DFT results

With DFT (PBEsol), we obtain for the (10-10) facet of Fe₂Co₂PtNi [#164] (14.0 Å thick film) a surface energy of 2.47 J/m².

Calculations on Ti₁₂Mo₂FeNi [#65] with EAM (force field) yield a bulk modulus of 125 GPa.

Calculations on SrMgIn₂Al [#119] with TM yield a density of states within about 0.4 eV of the Fermi level of 0.286 states/eV per atom.

Calculations on a neutral W-on-Mo antisite in W7Mo [Im-3m] (32-atom cell) with r2SCAN meta-GGA yield a density of states within about 0.4 eV of the Fermi level of 0.432 states/eV per atom.